AlRhY (space group P-62m, #189) | r2SCAN | electrons per atom (filled shells, Y 4d) 2.0 | band centre from the Fermi level (filled shells, Y 4d) -2.47 eV | electrons per atom (filled shells, Rh 4d) 8.5 | band centre from the Fermi level (filled shells, Rh 4d) -2.59 eV | electrons per atom (filled shells, Al 3p) 2.1 | band centre from the Fermi level (filled shells, Al 3p) -2.79 eV
NiPtSi2 (space group P4mm) | r2SCAN | electrons per atom (filled shells, Ni 3d) 8.9 | band centre from the Fermi level (filled shells, Ni 3d) -2.96 eV | electrons per atom (filled shells, Pt 5d) 8.9 | band centre from the Fermi level (filled shells, Pt 5d) -5.37 eV | electrons per atom (filled shells, Si 3p) 2.8 | band centre from the Fermi level (filled shells, Si 3p) -5.53 eV
O$_{8}$TlVW$_{2}$ (space group P-3m1, #164) | r²SCAN+U | electrons per atom (filled shells, Tl 6s) 1.9 | band centre from the valence band top (filled shells, Tl 6s) -3.59 eV | electrons per atom (filled shells, Tl 6p) 0.4 | band centre from the valence band top (filled shells, Tl 6p) -4.35 eV | electrons per atom (filled shells, V 3d) 3.0 | band centre from the valence band top (filled shells, V 3d) -2.43 eV
Hf$_{4}$NiS$_{8}$ (space group C2/m, #12) | r2SCAN | electrons per atom (filled shells, Ni 3d) 8.8 | band centre from the Fermi level (filled shells, Ni 3d) -1.87 eV | electrons per atom (filled shells, Hf 5d) 2.7 | electrons per atom (filled shells, S 3p) 4.6 | band centre from the Fermi level (filled shells, S 3p) -4.27 eV
C$_{16}$H$_{19}$NO$_{3}$S (space group P1, #1) | r²SCAN+rVV10 | electrons per atom (filled shells, C 2p) 2.8 | band centre from the valence band top (filled shells, C 2p) -5.26 eV | electrons per atom (filled shells, H 1s) 0.7 | band centre from the valence band top (filled shells, H 1s) -5.62 eV | electrons per atom (filled shells, O 2p) 4.6 | band centre from the valence band top (filled shells, O 2p) -3.53 eV
GdBiO4 (space group C2/c) | r2SCAN | electrons per atom (filled shells, Gd 5d) 1.1 | band centre from the valence band top (filled shells, Gd 5d) -2.40 eV | electrons per atom (filled shells, Gd 4f) 7.1 | band centre from the valence band top (filled shells, Gd 4f) -2.02 eV | electrons per atom (filled shells, Bi 6s) 1.0 | band centre from the valence band top (filled shells, Bi 6s) -8.57 eV
BiGa$_{2}$Sr$_{6}$ (space group Immm, #71) | r2SCAN | electrons per atom (filled shells, Ga 4s) 1.6 | band centre from the Fermi level (filled shells, Ga 4s) -5.62 eV | electrons per atom (filled shells, Ga 4p) 3.3 | band centre from the Fermi level (filled shells, Ga 4p) -1.02 eV | electrons per atom (filled shells, Bi 6s) 1.9 | band centre from the Fermi level (filled shells, Bi 6s) -10.72 eV
Mg11Rh4In9 (space group Cmmm) | r2SCAN | electrons per atom (filled shells, Rh 4d) 8.8 | band centre from the Fermi level (filled shells, Rh 4d) -2.21 eV | electrons per atom (filled shells, In 5s) 1.4 | band centre from the Fermi level (filled shells, In 5s) -5.66 eV | electrons per atom (filled shells, In 5p) 2.7 | band centre from the Fermi level (filled shells, In 5p) -3.05 eV
Mn$_{5}$O$_{18}$Te$_{3}$Zn$_{4}$ (space group C2/c, #15) | r²SCAN+U | electrons per atom (filled shells, Te 5p) 1.2 | band centre from the valence band top (filled shells, Te 5p) -6.89 eV | electrons per atom (filled shells, O 2p) 5.2 | band centre from the valence band top (filled shells, O 2p) -4.04 eV
Pt6Ge2Si (space group P-62m) | r2SCAN | electrons per atom (filled shells, Pt 5d) 9.0 | band centre from the Fermi level (filled shells, Pt 5d) -3.64 eV | electrons per atom (filled shells, Ge 4s) 1.4 | band centre from the Fermi level (filled shells, Ge 4s) -9.94 eV | electrons per atom (filled shells, Ge 4p) 2.8 | band centre from the Fermi level (filled shells, Ge 4p) -4.90 eV
Ga$_{4}$IrLa$_{2}$Zn$_{3}$ (space group P-4m2, #115) | r2SCAN | electrons per atom (filled shells, La 5d) 2.3 | band centre from the Fermi level (filled shells, La 5d) -2.36 eV | electrons per atom (filled shells, La 4f) 0.2 | band centre from the Fermi level (filled shells, La 4f) -1.65 eV | electrons per atom (filled shells, Ir 5d) 8.1 | band centre from the Fermi level (filled shells, Ir 5d) -2.48 eV
In4Sn3O12 (space group P1) | r2SCAN | electrons per atom (filled shells, In 5s) 0.6 | band centre from the valence band top (filled shells, In 5s) -4.63 eV | electrons per atom (filled shells, In 5p) 0.7 | band centre from the valence band top (filled shells, In 5p) -2.86 eV | electrons per atom (filled shells, Sn 5s) 0.7 | band centre from the valence band top (filled shells, Sn 5s) -6.19 eV
CuNiSnS4 (space group Imma) | r2SCAN | electrons per atom (filled shells, Cu 3d) 9.6 | band centre from the Fermi level (filled shells, Cu 3d) -2.21 eV | electrons per atom (filled shells, Ni 3d) 8.5 | band centre from the Fermi level (filled shells, Ni 3d) -2.71 eV | electrons per atom (filled shells, Sn 5s) 1.2 | band centre from the Fermi level (filled shells, Sn 5s) -8.60 eV
Ge$_{3}$P$_{3}$Rb$_{2}$ (space group C2/m, #12) | r²SCAN+rVV10 | electrons per atom (filled shells, Rb 4p) 6.0 | band centre from the valence band top (filled shells, Rb 4p) -11.75 eV | electrons per atom (filled shells, Ge 4s) 1.4 | band centre from the valence band top (filled shells, Ge 4s) -8.46 eV | electrons per atom (filled shells, Ge 4p) 2.6 | electrons per atom (filled shells, P 3p) 3.8
NiTaV (space group Imma, #74) | r2SCAN | electrons per atom (filled shells, Ta 5d) 4.1 | band centre from the Fermi level (filled shells, Ta 5d) -2.17 eV | electrons per atom (filled shells, V 3d) 4.0 | band centre from the Fermi level (filled shells, V 3d) -1.90 eV | electrons per atom (filled shells, Ni 3d) 8.7 | band centre from the Fermi level (filled shells, Ni 3d) -2.76 eV
CdCl$_{6}$GeMn (space group P4$_{2}$nm, #102) | r²SCAN+U+rVV10 | electrons per atom (filled shells, Cd 4d) 10 | band centre from the valence band top (filled shells, Cd 4d) -7.63 eV | electrons per atom (filled shells, Mn 3d) 5.2 | band centre from the valence band top (filled shells, Mn 3d) -3.13 eV | electrons per atom (filled shells, Ge 4s) 2.0 | band centre from the valence band top (filled shells, Ge 4s) -5.62 eV
FH$_{4}$Li$_{5}$ (space group R-3m, #166) | r2SCAN | electrons per atom (filled shells, H 1s) 1.6 | band centre from the valence band top (filled shells, H 1s) -1.71 eV | electrons per atom (filled shells, F 2p) 5.8 | band centre from the valence band top (filled shells, F 2p) -5.14 eV
MgSc$_{2}$ (space group C2/m, #12) | r2SCAN | electrons per atom (filled shells, Sc 3d) 1.9 | band centre from the Fermi level (filled shells, Sc 3d) -0.83 eV
ordered ZrGe$_{0.5}$Si$_{0.5}$ (space group P2$_{1}$/m, #11) | r2SCAN | electrons per atom (filled shells, Zr 4d) 3.2 | band centre from the Fermi level (filled shells, Zr 4d) -2.34 eV | electrons per atom (filled shells, Ge 4s) 1.3 | band centre from the Fermi level (filled shells, Ge 4s) -9.47 eV | electrons per atom (filled shells, Ge 4p) 2.9 | band centre from the Fermi level (filled shells, Ge 4p) -3.55 eV
Pd3PtGe2 (space group Ibam) | r2SCAN | electrons per atom (filled shells, Ge 4p) 2.7 | band centre from the Fermi level (filled shells, Ge 4p) -4.64 eV
LaPd4Sb (space group Cmmm) | r2SCAN | electrons per atom (filled shells, Sb 5s) 1.5 | band centre from the Fermi level (filled shells, Sb 5s) -10.59 eV | electrons per atom (filled shells, Sb 5p) 3.4 | band centre from the Fermi level (filled shells, Sb 5p) -4.16 eV
C21H17ClFN3O2 (space group P1) | r²SCAN+rVV10 | electrons per atom (filled shells, C 2p) 2.7 | band centre from the valence band top (filled shells, C 2p) -4.93 eV | electrons per atom (filled shells, H 1s) 0.7 | band centre from the valence band top (filled shells, H 1s) -5.55 eV | electrons per atom (filled shells, O 2p) 4.6 | band centre from the valence band top (filled shells, O 2p) -2.95 eV
FeIrZn (space group Imm2, #44) | r2SCAN | electrons per atom (filled shells, Fe 3d) 6.6 | band centre from the Fermi level (filled shells, Fe 3d) -3.50 eV | electrons per atom (filled shells, Ir 5d) 8.3 | band centre from the Fermi level (filled shells, Ir 5d) -3.03 eV | electrons per atom (filled shells, Zn 3d) 9.9 | band centre from the Fermi level (filled shells, Zn 3d) -7.62 eV
GaGeRhRu (space group F-43m, #216) | r2SCAN | electrons per atom (filled shells, Ru 4d) 7.6 | band centre from the Fermi level (filled shells, Ru 4d) -2.92 eV | electrons per atom (filled shells, Rh 4d) 8.4 | band centre from the Fermi level (filled shells, Rh 4d) -3.53 eV | electrons per atom (filled shells, Ga 4s) 1.0 | band centre from the Fermi level (filled shells, Ga 4s) -8.10 eV